With DFT-r2SCAN, we obtain for ZnSc2O4 (No. 227) a strongest infrared line wavenumber of 333 cm⁻¹, an integrated intensity of the strongest infrared absorption band of 4965 km/mol, a total infrared intensity of 6363 km/mol and a highest infrared-active longitudinal optical mode frequency of 674 cm⁻¹.

With r²SCAN+rVV10, we obtain for dilithium 4,4'-biphenyldicarboxylate (C14H8Li2O4) a largest phonon frequency in the Brillouin zone of 3205 cm⁻¹, a centroid of the phonon DOS of 1017 cm⁻¹, a Debye temperature from the mean lattice vibrational frequency of 1951 K, a largest phonon band gap of 1513 cm⁻¹, a ZPE of 189.1 meV per atom and a gravimetric heat capacity at constant volume (298 K) of 1.10 kJ/(kg K).

Calculations on BaTiTeO6 (P312) with DFT-r2SCAN (remark: without LO-TO splitting) yield a highest phonon wavenumber at q = 0 (without LO–TO splitting) of 693 cm⁻¹.

Calculations on BaSr3Sb2O (I4mm) (at 300 K) with r²SCAN+rVV10 yield a lattice thermal conductivity along the a axis within a single 100 nm grain of 2.5 W/m-K, an intragrain lattice thermal conductivity along b for a grain size of 100 nm of 2.5 W/m-K and a lattice thermal conductivity along the c axis within a single 100 nm grain of 0.84 W/m-K.